Simulation summary

reaction Fe(CO)(NO)₂(g) → Fe(NO)₂(g) + CO(g) | ωB97M-V//ωB97X-D3(BJ) (remark: not checked against measurements; spin-contaminated) | D_0 0.84 eV
the gas-phase dissociation Si2H3 → SiH2Si + H, parent molecule: disilenyl radical | B2GP-PLYP-D3(BJ)//ωB97X-D3(BJ) (remark: not checked against measurements) | D_0 2.72 eV
reaction CoCl₂(OH)(g) → CoCl₂(g) + OH(g) | r2SCAN-D4//ωB97X-D3(BJ) (remark: not checked against measurements) | D_0 2.51 eV
gas-phase dissociation Si(vinyl)3 → Si(vinyl)2 + C2H3 | CCSD(T)//ωB97X-D3(BJ) (remark: not checked against measurements) | D_0 2.94 eV